Calculated properties

| Crystal | Symmetry | Case | Functional | Strain energy [meV atom⁻¹] | Uniaxial stress σ (positive in tension) [GPa] |
|---|---|---|---|---|---|
| B2NP | I-42d | +2% uniaxial strain along [100] | PET-OMAD-S (machine-learned potential) | 4.356 | 8.389 |